Task: estimate the r2SCAN result for the (11-26) surface of Sr2Au6Ge3 (space group R-3c).
Answer: surface energy γ 0.65 J/m^2

Q: What does r2SCAN give for tetragonal InIr2B2 (105) (space group I4/mmm)?
A: The surface energy γ is 1.38 J/m^2.

Q: What does r2SCAN give for perovskite GaLuO3 (112)?
A: The surface energy γ is 1.49 J/m^2.

Task: estimate the r2SCAN result for orthorhombic InS (120) (space group Pnnm).
Answer: surface energy γ 0.56 J/m^2

Q: What does r2SCAN+rVV10 give for tetragonal SnAgTe2 (211) (space group P4/mmm) (remark: perhaps lowered by a distortion)?
A: The surface energy γ is 0.46 J/m^2.

Task: estimate the r2SCAN result for orthorhombic Sn3Hg3Th2 (001) (space group Pmmm).
Answer: surface energy γ 0.92 J/m^2

Q: What does r2SCAN give for tetragonal Pt8Mg (411) (space group I4/mmm)?
A: The surface energy γ is 1.85 J/m^2.

Q: What does r2SCAN+rVV10 give for monoclinic InCd2AgS4 (31-3) (space group Cm)?
A: The surface energy γ is 0.56 J/m^2.

Q: What does r2SCAN+rVV10 give for tetragonal AlKTe2 (301) (space group I4/mcm)?
A: The surface energy γ is 0.39 J/m^2.

Task: estimate the r2SCAN result for trigonal HgMg2O3 (10-10) (space group P-3m1) (remark: perhaps lowered by a distortion).
Answer: surface energy γ 0.95 J/m^2

Q: What does r2SCAN give for monoclinic ZnCu2SiSe2S2 (010) (space group Pc)?
A: The surface energy γ is 0.33 J/m^2.

Q: What does r2SCAN+rVV10 give for the (010) surface of CdAlSbTe (space group Pmn21)?
A: The surface energy γ is 0.35 J/m^2.

Q: What does r2SCAN give for the (40-1) surface of Cd2Sn2SbP3 (space group C2)?
A: The surface energy γ is 0.60 J/m^2.

Q: What does r2SCAN give for orthorhombic Pt5Fe (010) (space group Cmmm)?
A: The surface energy γ is 1.87 J/m^2.

Task: estimate the r2SCAN+rVV10 result for the (221) surface of BaBi3 (space group Pm-3m).
Answer: surface energy γ 0.52 J/m^2

Task: estimate the r2SCAN result for orthorhombic CuCo2Ge2 (001) (space group Pnma).
Answer: surface energy γ 1.14 J/m^2